DFT results

compound, space group, theory, calculated band-gap energy (incl. SOC) [eV], lab value
HfZr2Ni4As4, Pm, HSE, 0.00, -
orthorhombic SnHgSe, Cmme, r²SCAN+rVV10, 0.00, -
Fe3Ir4Al8, Pm-3m, r²SCAN, 0.00, -
Ta3RhBe8, P3m1, r²SCAN, 0.00, -
tetragonal Al2W5V, P-4m2, r²SCAN, 0.00, -
cubic AlGa7P8, F-43m, HSE, 2.23, -
monoclinic BiFeY4, C2/c, r²SCAN, 0.00, -
hexagonal BiAu2Sr2As, P-6m2, HSE, 0.00, -
trigonal GaIn2Au6, P-3m1, r²SCAN, 0.00, -
Ba3SrMo4O16, P1, HSE, 5.48, -
double perovskite IrFeSr2O6, C2/m, r²SCAN+U, 0.00, -
BaSrCa2Au, P4/mmm, r²SCAN, 0.00, -
orthorhombic La3TeO7, Cmcm, HSE, 0.00, -
monoclinic SnPt6La2, C2/m, r²SCAN, 0.00, -
orthorhombic Ga8Au2Pt3, Cmmm, r²SCAN, 0.00, -
BaLaPd2Sn4, Amm2, r²SCAN, 0.00, -
monoclinic Al6MgO10, Cm, HSE, 4.70, -
Ba2Y3Te6, C2/m, r²SCAN+rVV10, 0.00, -
monoclinic Au6Ag2Mg, C2/m, r²SCAN, 0.00, -
monoclinic RbAmN3H6, C2/c, r²SCAN, 0.00, -
BiMnSe3, P21/m, r²SCAN+rVV10, 0.00, -
tetragonal SnCrMg30O32, P4/mmm, r²SCAN+U, 1.43, -
L12 LaSn3, Pm-3m, r²SCAN, 0.00, "band gap 0 eV (a metal, no gap)"
tetragonal PtRhCa2N, P4/mmm, HSE, 0.00, -